According to PET-OMAD-S+D3(BJ) (machine-learned potential), the Ba2GeBi2(010) surface in C2/m, monoclinic (film thickness 9.2 Å) has a surface energy per unit area of 0.76 J m⁻².

According to TPSS, Ba8Bi5Se in I-4, tetragonal has a D(E) averaged from about 0.4 eV below to about 0.4 eV above E_F of 0.680 states/eV per atom.

According to EAM (force field), the (110) surface of Co4PtNi8 in C2/m (9.6 Å film) has a surface energy per unit area of 2.27 J m⁻².

According to r²SCAN, C substituting for N in La6Sn2NO in Fm-3m (1 in 4) has an energy of substitution of 2.41 eV.

According to PBEsol+D3(BJ), the MgZnTe2(010) surface in Pna2_1, orthorhombic (film thickness 13.3 Å) has a surface energy per unit area of 0.56 J m⁻².

According to HSEsol, the YLuO3(11-20) surface in R3c, rhombohedral (film thickness 8.5 Å) has a calculated energy gap of 4.64 eV.

According to HSE06, the (110) surface of Zr3GaN in Cmcm (6.4 Å film) has a D(E) averaged from about 0.2 eV below to about 0.2 eV above E_F of 0.739 states/eV per atom.

At the BEEF-vdW level, the CdHgSSe(11-20) surface in P3m1, trigonal (film thickness 10.6 Å) (remark: doubtful: it includes the strain energy of another functional's geometry) shows a surface energy per unit area of 0.23 J m⁻².

At the LDA level, a P substitutional on O (4-fold site) in La2MoO6 in I4_1/acd, tetragonal (1 out of 24) (remark: doubtful: it includes the strain energy of another functional's geometry) shows an energy of substitution of 8.01 eV.

According to GGA-PBEsol, a Cu substitutional on Sn in tetragonal SnTiO3 (1 out of 8) has a net spin magnetic moment per cell of 1 μB and a largest on-site spin moment of 0.544 μB.

At the GGA-PBEsol level, the (10-10) surface of BaSr2Au6 in P6/mmm (7.1 Å film) shows a surface energy per unit area of 0.85 J m⁻².

According to HSE06, Mn7FePd6Ni2 in C2, monoclinic (remark: not the ground state) has a D(E) averaged from about 0.4 eV below to about 0.4 eV above E_F of 0.229 states/eV per atom, a spin polarization near E_F of -8.25 % and a largest on-site spin moment of 4.271 μB.